Within HSE06, neutral interstitial S (S_i) in Sr3SSe2 (P-3m1, trigonal) (24-atom cell) is found to have a greatest distance moved by any host atom of 0.987 Å.

Within r²SCAN, neutral interstitial As (As_i) in AgAsO3 (R-3, rhombohedral) (30-atom cell) is found to have a greatest distance moved by any host atom of 1.860 Å.